Computed values

With HSE, we obtain for a (1 0 0)-oriented surface of F5 K2 Na1 O1 Ti1 (space group I4mm, #107) (film thickness 5.9 Å) a theoretical minimum vertical band gap of 6.435 eV.
With GGA-PBEsol, we obtain for the neutral hydrogen interstitial in Pb1 S4 Tl2 Zr1 (space group C2/c, #15) (32 atoms per supercell, pure elements as reference) an energy of formation of 1.47 eV.
With HSE, we obtain for a (0 1 0)-oriented surface of Bi1 Br1 Mn1 Se2 (space group Pnma, #62) (film thickness 8.0 Å) (remark: not the ground state) an E<sub>surf</sub> of 0.29 J/m².
With HSE, we obtain for Ga5N4As (space group R3m) a DOS near E<sub>F</sub> (about ±0.4 eV) of 0.065 states/eV per atom.
Calculations on Ca1 Co4 Ge4 La1 (space group P4/mmm, #123) with PET-OMat-S (machine-learned potential) (remark: without LO-TO splitting) yield a top zone-centre optical mode of 283 cm^-1.
With GGA-PBEsol, we obtain for a (0 0 1)-oriented surface of orthorhombic CaNbO<sub>3</sub> (film thickness 10.9 Å) a vacuum work function of 2.70 eV.
With HSE, we obtain for the neutral nitrogen vacancy (site 5 of 5) in Al1 In4 N5 (space group Cm, #8) (30 atoms per supercell) a theoretical maximum gap around the Fermi energy of 1.971 eV and a theoretical HOMO-LUMO gap of 0.000 eV.
Calculations on neutral nickel on the zirconium site in In1 Ni1 Se3 Zr1 (space group Cmcm, #63) (36 atoms per supercell, pure elements as reference) with PET-OMat-S (machine-learned potential) yield an energy of formation of 4.20 eV.
Calculations on substitutional lutetium (site 2 of 2) in 4H-Ag (space group P6<sub>3</sub>/mmc, #194) (1 of 36 replaced) with r²SCAN (remark: doubtful) yield a substitutional energy of -0.73 eV.
With optB88-vdW, we obtain for a (11-20)-oriented surface of Co1 Fe1 Ni2 (space group P-3m1, #164) (film thickness 4.9 Å) a DOS near E<sub>F</sub> (about ±0.2 eV) of 1.356 states/eV per atom, a spin polarisation near the Fermi level of -72.05 % and a largest on-site spin moment of 3.083 μ_B.
Calculations on a gallium-for-germanium substitution (site 4 of 9) in Ge9 Si2 Sn1 (space group Cm, #8) (1 of 27 replaced) with DFT-LDA yield a substitutional energy of 0.17 eV.
Calculations on an ultrathin sheet of Sb2 Se1 Te2 (space group P2/m, #10) (2 ML) with r2SCAN+D3(BJ) yield a cleavage energy of 0.32 J/m².
With HSE, we obtain for a (0001)-oriented surface of Mo3 Ta4 (space group R-3m, #166) (film thickness 19.6 Å) (remark: doubtful: it includes the strain energy of another functional's geometry) an E<sub>surf</sub> of 3.09 J/m².
Calculations on the neutral zirconium vacancy (12-fold site) in Pd1 Te2 Zr6 (space group P31m, #157) (27 atoms per supercell) with HSE yield a DOS near E<sub>F</sub> (about ±0.4 eV) of 0.563 states/eV per atom.
Calculations on Ag1 Ca1 F4 (space group I4/mcm, #140) with SevenNet-l3i5 (machine-learned potential) yield a mean atomic volume of 14.4 A^3/atom.
With DFT-LDA, we obtain for neutral bromine on the chlorine site in Br2 Cl4 Cs2 Te1 (space group I4/mmm, #139) (36 atoms per supercell, pure elements as reference) (remark: doubtful: it includes the strain energy of another functional's geometry) an energy of formation of 0.05 eV.
With r²SCAN, we obtain for a (1 1 0)-oriented surface of F6 Fr1 Mn1 Rb1 (space group F-43m, #216) (film thickness 6.3 Å) an ionization potential of 7.57 eV.
Calculations on Cd2 S1 Se3 Sn1 (space group Cm, #8) with r²SCAN yield an orientationally averaged effective hole mass (harmonic average) of 0.458 m_0 and an energy of mixing ΔE<sub>mix</sub> (reference states: Cd<sub>2</sub>SnSe<sub>4</sub> and Cd<sub>2</sub>SnS<sub>4</sub>, both in space group I-42m) of 1.696 meV/atom.
Calculations on Hg3 La1 Mg3 Pd6 Sr2 (space group F222, #22) with AM05 (remark: doubtful: it includes the strain energy of another functional's geometry) yield a formation energy of -0.52 eV per atom.
Calculations on a (1 0 0)-oriented surface of Rb1 Sb1 Sr1 (space group P4/nmm, #129) (film thickness 14.0 Å) with HSEsol yield an ionization potential of 3.55 eV.
Calculations on a neutral native aluminum interstitial in Ag1 Al2 Sc2 (space group P4/mbm, #127) (30 atoms per supercell, pure elements as reference) with GGA-PBEsol yield an energy of formation of -0.39 eV.
With r²SCAN, we obtain for F6 Mg1 V1 (space group R-3, #148) (remark: doubtful: the cells may differ in a second way, such as a distortion that only some of them made, so their differences needn't come from the stated change) a DOS near E<sub>F</sub> (about ±0.4 eV) of 0.363 states/eV per atom.
With BLYP, we obtain for a (1 0 0)-oriented surface of Ba6 In1 Mg2 (space group Fmmm, #69) (film thickness 6.1 Å) a vacuum work function of 0.77 eV.
Calculations on the neutral hydrogen interstitial in Ca2 Ge4 Nb1 Pt3 (space group P-4m2, #115) (30 atoms per supercell) with optB88-vdW yield a DOS near E<sub>F</sub> (about ±0.4 eV) of 0.469 states/eV per atom.